Calculated properties

According to DFT (PBE), FeAl₃Co₄ in P4/mmm (P4/mmm atomic arrangement with 33% mixed pairs) has a D_calc of 6.670 g/cc and a mean NN distance of 2.457 Å.
At the GLLB-SC level, Ca₂OF₂ in Cmmm (under 1.5 GPa) shows an electron band mass of 0.67 m₀.
According to DFT (PBE), a two-dimensional (2D) nanosheet of HfWTe₄ has a work function φ of 5.02 eV.
According to r2SCAN meta-GGA, a two-dimensional (2D) nanosheet of GaIn₄AlTe₃Se₃ (ε_biax = -0.75% in plane) has a mean NN distance of 2.584 Å, a vertical height h between the lowest and highest atoms of 5.515 Å, a minimum distance from Ga to its nearest neighbors of 2.511 Å and a longest Ga–neighbour distance in the first coordination sphere of 2.712 Å.
At the BLYP level, PtRuW₆ in P4/mmm shows an average DOS within approximately ±0.2 eV of the Fermi level of 1.010 states/eV per atom.
At the MACE-MPA-0 (machine-learned potential) level, GeSi₁₃ in R3m shows an enthalpy of formation of 0.00 eV per atom.
According to PW91, GaMn in P4/mmm (in the unit cell of TiGa) has an average DOS within approximately ±0.2 eV of the Fermi level of 0.593 states/eV per atom, an average Fermi velocity of 4.459 10⁵ m/s, a spin polarization ratio near the Fermi energy of -32.66 % and a largest atomic spin magnetic moment of 2.856 μB.
According to PET-OMat-S (machine-learned potential), MgZnO2 in Pm (-2% biaxial strain in the (010) plane) has a strain-induced change in total energy of 5.121 meV per atom and a mean in-plane stress (negative in compression) of -3.192 GPa.
According to r2SCAN meta-GGA, NbTiSrBaO₆ in F-43m has an average DOS within approximately ±0.2 eV of the Fermi level of 0.211 states/eV per atom.
According to r2SCAN meta-GGA, TiZrHf₂Si₄ in Pm (+1.6% (010) biaxial strain, out-of-plane dimension fixed) has a mean NN distance of 2.579 Å, a minimum distance from Si to its nearest neighbors of 2.447 Å and a longest Si–neighbour distance in the first coordination sphere of 2.954 Å.
At the DFT (PBEsol) level, Ruddlesden-Popper distrontium stannate in I4/mmm shows a D_calc of 5.750 g/cc, a mean NN distance of 2.137 Å, a length of lattice vector a of 4.065 Å, a unit cell dimension c of 12.51 Å and an avg. NN distance at the Sn site (6 neighbors) of 2.043 Å. When Sr2SnO4 (I4/mmm) is measured, a = 4.037, c = 12.53 Å (K2MgF4 type).
At the WC level, NbScSi₄ in I4/mmm shows an average DOS within approximately ±0.2 eV of the Fermi level of 0.545 states/eV per atom.
According to PET-MAD-S 1.6 (machine-learned potential), ScYN₂ in P3m1 (+2% (0001) biaxial strain, out-of-plane dimension fixed) has a strain-induced change in total energy of 12.80 meV per atom and a mean in-plane stress (negative in compression) of 7.573 GPa.
According to r2SCAN+rVV10, Nb₂Hf₃O₁₀ in I4/mmm (under biaxial strain of +1.2% in the (001) plane) has a calculated band gap of 0.00 eV.
At the vdW-DF-cx level, Sn₂Ca₂Se₃Te₃ in Cm (remark: doubtful: it includes the strain energy of another functional's geometry) shows an enthalpy of formation of -0.77 eV per atom.
According to PET-OMAD-S (machine-learned potential), In₃HfN₄ in Pm-3m (remark: without LO-TO splitting) has a highest optical phonon frequency at Γ of 476 cm⁻¹.
At the DFT (PBEsol) level, ε-cobalt monosilicide (+1% (001) biaxial strain, out-of-plane dimension fixed) shows a softest optical mode frequency at q = 0 (negative if unstable) of 188.4 cm⁻¹.
At the rev-vdW-DF2 level, PbS (lead sulphide) in I4/mmm shows an arithmetic mean of the Voigt and Reuss shear moduli of 31.75 GPa, a Hill Young's modulus E_H of 80.28 GPa, a single-crystal elastic constant C11 of 141.2 GPa, a single-crystal elastic constant C12 of 14.58 GPa, a single-crystal elastic constant C44 of 19.38 GPa and a relative energy (rocksalt phase = 0) of 1.70 meV per atom. Measurements on PbS (cubic, Fm-3m) find a Young's modulus of 84 GPa (polycrystal, 293 K, isotropic average from single-crystal data). Measurements on PbS (galena, Fm-3m) find a shear modulus of 31.9 GPa (298 K, isotropic average).
At the PBE+U level, rhodochrosite (manganese(II) carbonate) in R-3c (NSP calculation) (remark: doubtful: it includes the strain energy of another functional's geometry) shows a total energy relative to the ferromagnetically initialized calculation of 4199 meV per Mn atom.
At the DFT-LDA level, CuAl in R-3m (+1% (10-10) biaxial strain, out-of-plane dimension fixed) shows an average DOS within approximately ±0.2 eV of the Fermi level of 0.323 states/eV per atom.
According to DFT-LDA, Al₂ZnSiO₆ in P-3m1 has a directionally averaged hole effective mass (harmonic mean) of 1.366 m₀.
At the DFT (PBEsol) level, Cd₄As₂Se in P-6m2 shows a calculated band gap of 0.00 eV.
According to DFT (PBEsol), Ga₂InScO₆ in R3 (+1.5% (0001) biaxial strain, out-of-plane dimension fixed) (remark: doubtful) has a directionally averaged hole effective mass (harmonic mean) of 2.028 m₀.
At the Tersoff (force field) level, GeSi₂ in Cm shows a volume per atom of 20.8 Å³/atom.